Simulation summary

| formula | symmetry | system | functional | remark | result |
|---|---|---|---|---|---|
| AgPd3Zr2 | P4mm | - | r2SCAN meta-GGA | - | D_calc 9.602 g/cc; ⟨dNN⟩ 2.811 angstrom; lattice parameter a 3.479 angstrom; c lattice constant 8.710 angstrom; ⟨d⟩ from the Zr site to its 10 NNs 2.863 angstrom |
| MoPdGeSi | Pmn21 | - | PET-OMat-S (machine-learned potential) | doubtful: it relaxed to a cell whose proportions differ from the given one's by over 8% | G_VRH 51.55 GPa; modulus of elasticity (Hill average) 138.7 GPa; ν_VRH 0.346; longitudinal wave velocity of the polycrystalline aggregate 5.218 km s⁻¹; polycrystalline transverse sound velocity 2.535 km s⁻¹; elastic-constant Debye temperature TD 338.8 K |
| AlN3Sc2 | Immm | at 5 GPa | r2SCAN meta-GGA | without LO-TO splitting | highest Γ-point phonon frequency 655 cm^-1 |
| Al2CuNi3Ti2 | P-4m2 | - | DFT (PBEsol) | - | c33 220.2 GPa; c44 103.8 GPa; ν_VRH 0.326; longitudinal wave velocity of the polycrystalline aggregate 6.398 km s⁻¹; polycrystalline transverse sound velocity 3.252 km s⁻¹; elastic-constant Debye temperature TD 466.6 K |
| AlPSi | P3m1 | -1.5% biaxial strain in the (0001) plane | PET-MAD-S 1.6+D3(BJ) (machine-learned potential) | - | V/N 19.8 Å³/atom |
| K2NaSb | F-43m | - | PET-OMat-S (machine-learned potential) | - | G_VRH 6.00 GPa; modulus of elasticity (Hill average) 15.92 GPa; c11 21.30 GPa; c12 12.37 GPa; c44 7.32 GPa; ν_VRH 0.327 |
| AuNb | P4/mmm | - | DFT (PBEsol) | - | lowest ω_opt(Γ) (< 0 if imaginary) 133.6 cm^-1 |
| ZnZr5 | P-62m | +1.5% shear strain between [1-100] and [11-20] | HISS | - | calculated bandgap energy 0.00 eV |
| MoS3SnTe | P3m1 | at 4 GPa | PBEsol+DMFT | - | calculated bandgap energy 0.00 eV |
| Sc3CoAl3Si2 | P-62m | - | MACE-MPA-0 (machine-learned potential) | - | lowest ω_opt(Γ) (< 0 if imaginary) 149.9 cm^-1 |
| LiLu2O6Ru | P2_1/c | -0.8% uniaxial strain along [010] | DFT (PBEsol) | - | V/N 10.7 Å³/atom |
| ZrIr2Zn | P4/mmm | +0.75% biaxial strain in the (110) plane | r2SCAN meta-GGA | - | strain along the (110) plane normal -0.549 % |
| Rh2AgSn | Fm-3m | - | r2SCAN meta-GGA | - | E_form -0.25 eV per atom |
| As2CaMg2O8 | P-3 | on the lattice of CaMg2P2O8 | r2SCAN meta-GGA | - | ⟨dNN⟩ 1.738 angstrom; ⟨d⟩ from the As site to its 4 NNs 1.668 angstrom |
| DyAg3Ga2 | P6/mmm | - | MACE-MPA-0 (machine-learned potential) | - | c44 28.53 GPa; ν_VRH 0.322; longitudinal wave velocity of the polycrystalline aggregate 3.633 km s⁻¹; polycrystalline transverse sound velocity 1.863 km s⁻¹; elastic-constant Debye temperature TD 229.8 K |
| CaF6Ni | R-3 | - | HSE06 hybrid DFT | - | calculated bandgap energy 4.35 eV |
| AlCsH4 | F-43m | - | r2SCAN meta-GGA | - | lowest ω_opt(Γ) (< 0 if imaginary) -30.01 cm^-1; average ε∞ 2.370; direction-averaged n(0) 1.540; extraordinary minus ordinary refractive index 0.000 |
| BrCl2K3 | P-3m1 | - | r2SCAN meta-GGA | without LO-TO splitting | highest Γ-point phonon frequency 180 cm^-1 |
| C6PbSi5 | C222 | - | PET-OMAD-S (machine-learned potential) | - | V/N 11.4 Å³/atom |
| NbVIr2 | P4/mmm | - | DFT (PBEsol) | - | c13 218.5 GPa; c33 464.4 GPa; c44 157.7 GPa; direction-averaged Drude plasma frequency 6.389 eV; in-plane Drude plasma frequency 7.183 eV; intraband plasma frequency ωp (E ∥ c) 4.391 eV |
| ordered Cs0.5Rb0.5AuTeSe2 | C2 | - | r2SCAN meta-GGA | - | V/N 34.3 Å³/atom |
| AgCuSrZn | R3m | - | optB88-vdW | - | E_form -0.23 eV per atom |
| ordered MgHf0.5Ti0.5N2 | P2/m | - | DD-RSH-CAM | - | calculated bandgap energy 1.87 eV |
| CdCuO3Zn | P-3m1 | - | r²SCAN+rVV10 | - | DOS within ~0.4 eV of EF 0.356 states/eV per atom; degree of spin polarisation around EF -98.18 %; highest spin moment of any atom 0.633 μ_B |
| Ba2Se3 | Cmc21 | - | SevenNet-l3i5 (machine-learned potential) | - | E_form -1.63 eV per atom |
| Bi2S4Sr3Te2 | R-3m | - | rVV10 | - | E_form -1.43 eV per atom |
| half-Heusler ScPtSb | F-43m | - | r2SCAN meta-GGA | - | G_VRH 60.36 GPa; modulus of elasticity (Hill average) 155.8 GPa; c11 191.1 GPa; c12 90.81 GPa; c44 68.30 GPa; ν_VRH 0.291 |
| Al2Cu2IrMo2Ni | P-4m2 | - | DFT (PBEsol) | - | DOS within ~0.2 eV of EF 0.927 states/eV per atom; G_VRH 49.02 GPa; modulus of elasticity (Hill average) 136.5 GPa; c11 290.2 GPa; c12 134.2 GPa; c13 206.1 GPa |
| Cs2MgSnTe4 | I-42m | - | rMS-RPBEl | - | CBM effective mass 0.76 m_e |
| Ba2FeLaO6 | Fm-3m | - | PBEsol+U | not the ground state | V/N 14.5 Å³/atom |
| CuIn3La | Fmm2 | - | HSE06 hybrid DFT | - | calculated bandgap energy 0.00 eV |
| GeLaNiSn2 | I4mm | - | r2SCAN meta-GGA | - | D_calc 7.601 g/cc; ⟨dNN⟩ 2.611 angstrom; lattice parameter a 4.641 angstrom; c lattice constant 10.30 angstrom; ⟨d⟩ from the La site to its 17 NNs 3.489 angstrom |